First-principles data

Boltzmann equation in r²SCAN predicts that HfPa2SiN2 in I41/amd, tetragonal (temperature: 300) has a mean relative phonon linewidth at room temperature (BTE, r2SCAN) of 0.31 % and an off-diagonal fraction κOD/κL at room temperature (BTE, r2SCAN) of 1.36 %.